First-principles data

At the DFT-r2SCAN level, SrTa2O6 (C2/m) shows an average volume of strontium atoms by Bader partitioning of 17.4 Å^3, an average volume of tantalum atoms by Bader partitioning of 9.6 Å^3 and an average volume of oxygen atoms by Bader partitioning of 16.0 Å^3.
At the DFT-r2SCAN level, GdLuS<sub>3</sub> (#63) shows an average volume of gadolinium atoms by Bader partitioning of 16.7 Å^3, an average volume of lutetium atoms by Bader partitioning of 13.5 Å^3 and an average volume of sulfur atoms by Bader partitioning of 27.1 Å^3.